Task: estimate the r2SCAN result for Zr$_5$Rh (No. 123).
Answer: hyperbolic window width 0.00 eV and mean interband ε″ (800–2500 nm) 53

Task: estimate the HSE06 result for Cs$_3$TlV$_2$Br$_9$ (No. 12).
Answer: computed smallest valence-to-conduction band separation at the same k-point 1.66 eV and computed band-gap energy (incl. SOC) 0.57 eV

Q: What does r²SCAN+rVV10 give for NpSb (No. 225)?
A: The number of electrons in occupied 6d states per Np atom is 2.2, the number of electrons in occupied 5f states per Np atom is 4.1, the occupied Np 5f band centre relative to E$_F$ is -1.04 eV, the number of electrons in occupied 5s states per Sb atom is 1.4, the occupied Sb 5s band centre relative to E$_F$ is -9.08 eV and the number of electrons in occupied 5p states per Sb atom is 3.6.

Task: estimate the r2SCAN result for CaAgSn (P-6m2).
Answer: absorption cross section per particle volume (C$_{abs}$/V) for a small sphere immersed in water, 400 to 700 nm 16 μm²/μm³ and absorption cross section per particle volume (C$_{abs}$/V) for a small sphere immersed in water, 700 to 1350 nm 4.3 μm²/μm³